Within MACE-MPA-0 (machine-learned potential), Ti2NiPd5 [I4/mmm] is found to have a bulk modulus of 191 GPa.
Within r²SCAN, TiRhPtCu [P-1] is found to have a bulk modulus of 225 GPa.
Within PET-OMAD-S (machine-learned potential), LaY2In6 [P6/mmm] is found to have a bulk modulus of 56 GPa.
Sc5AuCu4 [P4/mmm] was studied in GGA-PBEsol, where its bulk modulus equals 101 GPa.
SrCuGe3 [Fmm2] was studied in GGA-PBEsol, where its bulk modulus equals 73 GPa.
Rh4Al [I4/m] was studied in GGA-PBEsol, where its bulk modulus equals 254 GPa.
Pb3S2Se [Immm] was studied in GGA-PBEsol, where its bulk modulus equals 58 GPa.
Ir2Co2NiAl5 [P2/m] was studied in GGA-PBEsol, where its bulk modulus equals 209 GPa.
Co4NiAl3 [Cmmm] was studied in EAM (force field), where its bulk modulus equals 137 GPa.
Within PET-MAD-S 1.6 (machine-learned potential), CaPtSiGe2 [I4mm] is found to have a bulk modulus of 87 GPa.
Sr6SiGeN6 [R3] was studied in MACE-MPA-0 (machine-learned potential), where its bulk modulus equals 59 GPa.
Hf4Bi5Sb3 [Fmm2] was studied in PET-MAD-S 1.6 (machine-learned potential), where its bulk modulus equals 85 GPa.